Ga2Al2PSbAs2 (space group Fmm2); DFT-PBEsol; hole effective mass (harmonic mean over directions) 0.171 m_e; Hill-averaged shear modulus GH 39.52 GPa; aggregate Young's modulus Y (VRH) 99.51 GPa; highest Gamma-point phonon wavenumber of the calculated cell 406.9 cm^-1; excess enthalpy over a mechanical mixture of Fmm2 Ga2Al2PAs3 and Fmm2 Ga2Al2PSb3 8.764 meV per atom; νH 0.259
SrCaPt3Zn (space group R3m, #160); r²SCAN+SOC; average volume per atom 19.0 Å^3/atom